Calculated properties

Within HSE06 on r²SCAN geometries, an In atom (neighbours O at 2.05, 2.14, 2.17, 2.22 and 2.27 Å; nearest metal In at 3.22 Å; 4.26 Å from the defect) at an O vacancy (charge +1; the missing O was bonded to 3 In and 1 Ga; nearest metals In at 1.5 Å, In at 2.1 Å, In at 2.4 Å, Ga at 2.8 Å and In at 3.6 Å) in amorphous phase of InGaZnO₄ (270 K/ps quench) (remark: not checked against measurements; a learned potential made the glass; this method's Ga and In couplings were 30 to 70% too small in two measured radicals; the isotropic part lacks core polarization; this form is never the stable one in HSE06) is found to have an isotropic part of the ¹¹⁵In hyperfine tensor of 161 MHz, a ¹¹⁵In A-tensor principal value (smallest by absolute value) of 156 MHz, a principal value of A(¹¹⁵In) with the second-largest magnitude of 157 MHz and a largest-magnitude eigenvalue of the In-115 hyperfine matrix of 169 MHz.